Calculated properties

According to DFT-LDA, Mg5Zn [Amm2] (under biaxial strain of +1% in the (100) plane) has an electronic DOS in a window of about ±0.2 eV centered on the Fermi energy of 0.357 states/eV per atom.

At the revTPSS level, Sc2Ti6N [Fm-3m] (+3% [001] uniaxial strain) shows an electronic DOS in a window of about ±0.2 eV centered on the Fermi energy of 1.332 states/eV per atom.

At the DFT (PBEsol) level, TiCu2 [Cmcm] (+0.75% [001] uniaxial strain) shows an electronic DOS in a window of about ±0.2 eV centered on the Fermi energy of 0.558 states/eV per atom, a strain energy of 0.529 meV/atom and a σ_uniaxial (tensile > 0) of 1.602 GPa.

At the optB88-vdW level, HfTi2N2 [Immm] shows an electronic DOS in a window of about ±0.2 eV centered on the Fermi energy of 0.409 states/eV per atom.

According to optPBE-vdW, Ag9Cu [C2/m] (at a pressure of 4 GPa) has an electronic DOS in a window of about ±0.2 eV centered on the Fermi energy of 0.246 states/eV per atom.

At the optPBE-vdW level, Ni2Fe [P2/m] (+5.4% shear strain between [010] and [001]) shows an electronic DOS in a window of about ±0.2 eV centered on the Fermi energy of 0.916 states/eV per atom, a spin polarisation of the electronic states near the Fermi level of -62.32 % and a max. atomic spin moment m_s of 2.571 μ_B.

At the r2SCAN meta-GGA level, KSn2As2 [R-3m] shows an electronic DOS in a window of about ±0.2 eV centered on the Fermi energy of 0.331 states/eV per atom.

According to SOGGA11, Ti3SbO2 [P-3m1] (at 3 GPa) has an electronic DOS in a window of about ±0.2 eV centered on the Fermi energy of 0.899 states/eV per atom.

At the HSE06 hybrid DFT level, NiAgPd3Al [P-6m2] (remark: doubtful) shows an electronic DOS in a window of about ±0.2 eV centered on the Fermi energy of 0.247 states/eV per atom.

At the r2SCAN meta-GGA level, Ta2W4Mo [R-3m] (+2.4% [0001] uniaxial strain) shows an electronic DOS in a window of about ±0.2 eV centered on the Fermi energy of 0.332 states/eV per atom, a strain energy of 6.568 meV/atom and a σ_uniaxial (tensile > 0) of 5.414 GPa.

At the TM level, RuFe2ZnC [P4/mmm] (at a pressure of 5 GPa) shows an electronic DOS in a window of about ±0.2 eV centered on the Fermi energy of 0.596 states/eV per atom, a spin polarisation of the electronic states near the Fermi level of -58.06 % and a max. atomic spin moment m_s of 1.934 μ_B.

At the r2SCAN meta-GGA level, V4W [R-3m] shows an electronic DOS in a window of about ±0.2 eV centered on the Fermi energy of 1.379 states/eV per atom.